Computed values

| Formula | Space group | Case | lab value | Theory | Result |
|---|---|---|---|---|---|
| CuAu-ordered GaAlN<sub>2</sub> | P-4m2 | oxygen atom occupying a nitrogen lattice site (O<sub>N</sub>), 1 in 16 | - | DFT (PBE) | cell length a 3.178 Å; length of lattice vector c 4.485 Å; avg. dopant–NN distance (4 neighbors) 2.015 Å; ΔV/V (per-atom volumes) 1.101 % |
| SnSiO<sub>4</sub> | I4<sub>1</sub>/amd | (110) facet, 7.0 Å film | - | DFT (PBE) | surface energy 0.96 J/m² |
| stannic oxide | P3<sub>1</sub>21 | (10-10) facet, 7.6 Å film | SnO2 (P42/mnm): electron affinity = 4.8 eV | HSE06@PBE | conduction band minimum below the vacuum level 5.37 eV |
| Ca2NI | R-3m | (11-20) surface, 7.5 Å film | - | HSE06@PBE | calculated bandgap energy 2.26 eV |